When ML Bi2Se3/Nb2CS2 is calculated with r²SCAN+rVV10 with HSE06 band edges (remark: this method failed a lab check: a barrier's change between two contacts, against spectra), the p-type SBH is 0.842 eV.
When the Pb/In2AsP (110) metal-semiconductor junction is calculated with r²SCAN with HSE06 band edges (remark: this method failed a lab check: a barrier's change between two contacts on one III–V crystal; this method failed a lab check: a barrier's change between two nitrides or other such compounds on Si or Ge), the n-type SBH is 0.156 eV and the p-type SBH is 0.595 eV.